When Sc2SiI (P63/mmc) is calculated with DFT (r2SCAN), the cell volume per atom is 24 A^3/atom.